We ran r2SCAN meta-GGA on Ca3ZrNb2N6 (C2/m) and found that its elastic constant C46 is 13.5 GPa.